Calculated properties

compound & space group & system & theory & ²⁵Mg quadrupolar coupling constant C$_Q$ [MHz] & spin-up minus spin-down electron count in the atom's Voronoi cell [electrons] \\
\hline
rock-salt MgO & - & palladium at the magnesium position (Pd$_{Mg}$), charge 0, spin 1, about Oh symmetry, nucleus: Mg with 6 O at 2.10 to 2.11 Å, 2.98 Å from the atom with the most spin, mean of 12 alike & DD-PBE0 on HSE06 geometries & 1.37 & -0.003 \\
4H-SiC & P63mc & Mg on Si's site next to vanadium (V, which isn't a vacancy) on Si's site, 4H polytype, charge 0, spin 1/2, on the hexagonal site of Si and the quasi-cubic site of Si, about C1 symmetry, nucleus: Mg with 4 C at 2.06 to 2.16 Å, part of the defect, 2.16 Å from the atom with the most spin & DD-PBE0 on HSE06 geometries & -12.2 & 0.048 \\